Calculated properties

Crystal	Symmetry	Method	Result
orthorhombic Nb2PS10	P21212	r²SCAN+rVV10	average Bader volume per Nb atom 12.1 Å³; average Bader volume per P atom 10.0 Å³; average Bader volume per S atom 26.2 Å³
hexagonal AlC2Ti3	P63/mmc	r2SCAN meta-GGA	average Bader volume per Ti atom 9.2 Å³; average Bader volume per Al atom 22.6 Å³; average Bader volume per C atom 12.8 Å³